Calculated properties

formula, symmetry, theory, remark, formation energy [eV per atom]
Mn3PdPt2, P3m1, DFT (LDA), not the ground state; doubtful: it includes the strain energy of another functional's geometry, 0.34
Ca2InSbO6, R3, DFT-PBEsol, -, -2.29